DFT results

PBEsol+U+V gives CrSCl in I41md, tetragonal (element: Cr) a mean U by linear response of 6.23 eV, a mean V to the ligands by linear response of 0.38 eV and a d share of the valence-band top by PBEsol+U+V of 11 %. PBEsol+U+V gives MnBr2 in I-42d, tetragonal (element: Mn) a mean U by linear response of 4.74 eV, a mean V to the ligands by linear response of -0.11 eV and a d share of the valence-band top by PBEsol+U+V of 8 %. PBEsol+U+V gives ZrMnAg2S4 in Pm, monoclinic (element: Mn) a mean U by linear response of 6.07 eV, a mean V to the ligands by linear response of 0.36 eV and a d share of the valence-band top by PBEsol+U+V of 26 %. PBEsol+U+V predicts that SnNiS2Br2 in R-3m, rhombohedral (element: Ni) has a mean U by linear response of 6.30 eV, a mean V to the ligands by linear response of 0.13 eV and a d share of the valence-band top by PBEsol+U+V of 2 %.